Q: What does r2SCAN give for LaCuGa₅ in No. 123?
A: The mean atomic volume is 19 Å³ per atom.

Q: What does r2SCAN give for Tm2CoGe2 in C2/m?
A: The EFG Vzz (Co) is 4.48 ×10²¹ V/m², the quadrupole asymmetry parameter for cobalt is 0.62, the absolute value of eQV_zz/h at the cobalt nucleus is 45.5 MHz and the highest Co NQR frequency is 9.35 MHz.

Q: What does r2SCAN give for Nb₃VSn₂C₂ in No. 156?
A: The E_form is -0.4 eV/atom.

Q: What does r2SCAN+rVV10 give for C11H15N3O6 in P-1?
A: The density of states effective mass for electrons is 15 m₀, the Nc at room temperature is 1.4e+21 cm^-3, the gap to the next-higher conduction band is 0.01 eV, the density-of-states mass md* for holes is 17 m₀, the valence band effective density of states Nv at room temperature is 1.8e+21 cm^-3 and the E(VB) − E(VB−1) is 0.58 eV.

Q: What does r2SCAN give for RhPd₂Bi₄ in No. 12?
A: The imaginary dielectric function ε2 (interband only) at 0.5 eV is 75, the imaginary dielectric function ε2 (interband only) at 0.75 eV is 78, the imaginary dielectric function ε2 (interband only) at 1 eV is 58, the imaginary dielectric function ε2 (interband only) at 1.25 eV is 37, the imaginary dielectric function ε2 (interband only) at 1.5 eV is 30 and the imaginary dielectric function ε2 (interband only) at 2 eV is 19.

Task: estimate the r2SCAN+rVV10 result for Cd₃Bi₂Br₂ in No. 2.
Answer: nearest-neighbour Cd–Br distance 2.70 Å and nearest-neighbour Cd–Bi distance 2.83 Å

Q: What does r2SCAN+rVV10 give for Mg₃In₂Se₆ in No. 146?
A: The shear modulus G is 15.3 GPa, the elastic modulus (E) is 40.1 GPa, the Poisson's coefficient ν is 0.31, the ρ is 4.23 g/cc, the bulk modulus of elasticity is 34.7 GPa and the Ranganathan–Ostoja-Starzewski anisotropy index is 0.17.

Q: What does r2SCAN give for Ti4ZnSnC2 in P-6m2 (remark: metallic, and in good metals electrons carry most of the heat)?
A: The bulk/shear modulus ratio is 1.47, the longitudinal wave velocity is 6.77 km/s, the shear-wave speed cs is 4.05 km/s, the average elastic wave velocity vm is 4.48 km/s, the θD is 550 K and the amorphous limit of the lattice thermal conductivity is 1.4 W/(m·K).